First-principles data

1. Sn2CuAg5 in Pm, #6, +3% (001) biaxial strain: DFT (PBE) longest distance from Ag to its first shell of neighbours 3.165 Å